{"formula": "As4 Mg1 Ni5", "sg": "P4_2mc", "xc": "PET-MAD, harmonic, on a structure that the potential relaxed and DFT didn't", "lowest zone-center optical phonon frequency (MLIP, imaginary shown as negative) [cm^-1]": 58, "ML-potential frequency of the top Gamma-point phonon excluding the LO shift [cm^-1]": 322, "lowest phonon frequency at cell-doubling wavevectors from a machine-learning potential (negative if imaginary) [cm^-1]": 34, "frequency of the most unstable phonon mode with a machine-learned interatomic potential (negative, or 0 if all modes are stable) [cm^-1]": 0, "upper limit of the phonon spectrum predicted by an ML potential [cm^-1]": 326, "average vibrational frequency calculated with a machine-learned force field [cm^-1]": 178}
{"formula": "Ti2MoAs5", "sg": "C2/m", "xc": "PET-MAD, harmonic, on a structure that the potential relaxed and DFT didn't", "lowest zone-center optical phonon frequency (MLIP, imaginary shown as negative) [cm^-1]": 67, "ML-potential frequency of the top Gamma-point phonon excluding the LO shift [cm^-1]": 303, "lowest phonon frequency at cell-doubling wavevectors from a machine-learning potential (negative if imaginary) [cm^-1]": 31, "frequency of the most unstable phonon mode with a machine-learned interatomic potential (negative, or 0 if all modes are stable) [cm^-1]": 0, "upper limit of the phonon spectrum predicted by an ML potential [cm^-1]": 303, "average vibrational frequency calculated with a machine-learned force field [cm^-1]": 180}
{"formula": "N1 Ru1 Sc1", "sg": "Pmma", "xc": "a learned potential, harmonic, on a structure that the potential relaxed and DFT didn't", "lowest zone-center optical phonon frequency (MLIP, imaginary shown as negative) [cm^-1]": 33, "ML-potential frequency of the top Gamma-point phonon excluding the LO shift [cm^-1]": 662, "lowest phonon frequency at cell-doubling wavevectors from a machine-learning potential (negative if imaginary) [cm^-1]": 15, "frequency of the most unstable phonon mode with a machine-learned interatomic potential (negative, or 0 if all modes are stable) [cm^-1]": 0, "upper limit of the phonon spectrum predicted by an ML potential [cm^-1]": 693, "average vibrational frequency calculated with a machine-learned force field [cm^-1]": 325}
{"formula": "Bi1 Mn1 Ni2", "sg": "P-3m1", "xc": "PET-OMat, harmonic, on a structure that the potential relaxed and DFT didn't", "lowest zone-center optical phonon frequency (MLIP, imaginary shown as negative) [cm^-1]": 9, "ML-potential frequency of the top Gamma-point phonon excluding the LO shift [cm^-1]": 250, "lowest phonon frequency at cell-doubling wavevectors from a machine-learning potential (negative if imaginary) [cm^-1]": 4, "frequency of the most unstable phonon mode with a machine-learned interatomic potential (negative, or 0 if all modes are stable) [cm^-1]": 0, "upper limit of the phonon spectrum predicted by an ML potential [cm^-1]": 264, "average vibrational frequency calculated with a machine-learned force field [cm^-1]": 150}